vdW-DF3-opt1 run on TaHf2S2Se4 [Cm] finished: calculated energy band gap = 0.00 eV
SevenNet-l3i5 (machine-learned potential) run on TiRh7 [Fm-3m], +2% biaxial strain in the (110) plane finished: average volume per atom = 14.6 Å3/atom
QSGW run on Y2ScInO6 [R-3] finished: strong-absorption onset (α = 10 μm⁻¹) = 7.496 eV, optical reflectance for 589 nm light = 9.257 %, real refractive index (589 nm) = 1.875, optical constant k at λ = 589 nm = 0.000, real refractive index (193 nm) = 2.221, optical constant k at λ = 193 nm = 0.000
hybrid DFT (HSE06) run on MnFeRhGe [F-43m], -2.4% biaxial strain in the (111) plane, other dimensions held finished: calculated energy band gap = 0.00 eV
DFT (LDA) run on Co2NiGa [P4/mmm] finished: average volume per atom = 10.7 Å3/atom
SevenNet-0 (machine-learned potential) run on BaPbTiSe4 [P21/m] (remark: without LO-TO splitting) finished: ω_max(Γ) = 329 cm-1
r2SCAN+rVV10 run on HfV2Se6 [C2/m] finished: average volume per atom = 22.2 Å3/atom
DFT-PBEsol run on Al3N2As [I-4m2] finished: Debye temperature from elastic constants = 513.4 K
DFT-PBEsol run on ordered Ga0.75Al0.25P0.25As0.75 [Pmm2], -1.5% uniaxial strain along [100] finished: strain energy per atom = 1.925 meV per atom, uniaxial stress σ (positive in tension) = -1.821 GPa
rSCAN run on Ir2SnPb7 [Cm] finished: electronic DOS in a window of about ±0.2 eV centered on the Fermi energy = 0.393 states/eV per atom
PET-OMAD-S (machine-learned potential) run on BaPtSi3 [I4mm] finished: average volume per atom = 19.2 Å3/atom
DFT-PBEsol run on In5Sb3S3 [Pmm2] finished: average volume per atom = 32.7 Å3/atom
HSE06+D3(BJ) run on KrF3 [P21/c], at 1 GPa finished: average volume per atom = 16.2 Å3/atom
HSE06+D3 run on carbon diselenide [Pbcn] finished: average volume per atom = 33.9 Å3/atom
DFT-PBEsol run on Mn3Pd4 [C2/m] (remark: not the ground state) finished: bulk modulus B = 148 GPa
hybrid DFT (HSE06) run on Pb3Sn2HgSe6 [C2/m] finished: average volume per atom = 28.1 Å3/atom